DFT results

Calculations on rhombohedral Li2TaSbO6 in R-3 with r²SCANh yield a calculated band gap of 4.31 eV. With HSE06@PBE, we obtain for wurtzite cadmium sulfide a calculated band gap of 2.13 eV. Experiment gives CdS (P63mc) a band gap of 2.42 eV (hexagonal). Calculations on orthorhombic SnHgSTe in Pmm2 (on the lattice of PbHgSTe) with DFT-HSE06 yield a calculated band gap of 0.00 eV. Calculations on trigonal SnSi5C6 in P3m1 with GW (G0W0@PBEsol) yield a calculated band gap of 1.41 eV. With PBE0@PBE, we obtain for orthorhombic Zr3GeO8 in Immm (+1% uniaxial strain along [010]) a calculated band gap of 4.60 eV. Calculations on orthorhombic ordered Ge0.25Si0.75 in Pmn21 (+3% biaxial strain in the (010) plane, other dimensions held) with DFT-PBEsol yield a calculated band gap of 0.36 eV. With DFT-r2SCAN, we obtain for monoclinic CoNiAl2 in P21 (-3% uniaxial strain along [100]) a calculated band gap of 0.00 eV. With DFT-PBE, we obtain for monoclinic ordered Mg0.6Zn0.4O in C2/m (-3% uniaxial strain along [001]) a calculated band gap of 2.61 eV.